DFT results

Within r²SCAN+U, Cs3Mg2PuBr9 (space group #164) is found to have a shortest Mg–Br distance of 2.66 angstrom, a shortest Pu–Br distance of 2.97 angstrom and a shortest Cs–Br distance of 3.90 angstrom.
Within r²SCAN+rVV10, C12H18Cl2N2O2 (space group #2) is found to have a C44 of 5.1 GPa, a C55 of 4.0 GPa, a C66 of 10.1 GPa, a C14 of -0.6 GPa, a C15 of 0.5 GPa and a C16 of 2.0 GPa.
Within r2SCAN, stannite-type Cu2MgSnS4 is found to have an effective mass of holes in the a–b plane of 0.85 m_0 and a hole effective mass along [001] of 1.4 m_0.
Within HSE06, LaAg(SeO4)2 (space group #2) is found to have a calculated energy band gap of 4.3 eV.
Within HSE06, Cu2RhF6 (space group #58) is found to have a calculated energy band gap of 0.2 eV.
Er3Os (space group #62) was studied in r2SCAN, where its formation energy from the elements equals -0.3 eV/atom.
Within r2SCAN, Sc5Mg2Pt2In (space group #127) is found to have a mean Bader atomic volume of scandium of 13.7 Å³, a mean Bader atomic volume of magnesium of 18.3 Å³, a mean Bader atomic volume of platinum of 39.9 Å³ and a mean Bader atomic volume of indium of 40.3 Å³.
SrLaY2Se4 (space group #10) was studied in r²SCAN+rVV10, where its ω_p equals 4.33 eV, its root-mean-square Fermi velocity equals 6.63 ×10⁵ m/s, its electrical resistivity times electron MFP equals 18.3 ×10⁻¹⁶ Ω m², its ħω_p,min equals 4.21 eV, its largest principal value of ω_p equals 4.51 eV and its ρ_0λ along the best axis equals 17.2 ×10⁻¹⁶ Ω m².